Computed values

Randomly located aluminum vacancy defects (V_Al) in hexagonal IrAl₃ (P6₃/mmc) (Al-site fraction 8%, overall site fraction 6.2/100, no phonons, direction-averaged) was studied in LDA + Kubo-Greenwood on PBEsol geometries (remark: not checked against measurements; over 15% unsure, as the sampled cells differ; the perfect host distorts too), where its residual resistivity ρ_0 equals 82.7 micro-ohm cm and its ρ_res/c (c = defect concentration) equals 13 μΩ cm per % of sites.

aniline adsorbed on α-cristobalite SiO2(101) with 4.9 F per nm² (associative (non-dissociative) adsorption at 0.61 nm⁻²) was studied in rev-vdW-DF2//r2SCAN+rVV10 (remark: not checked against measurements), where its adsorption energy E_ads (negative = exothermic) equals -0.41 eV.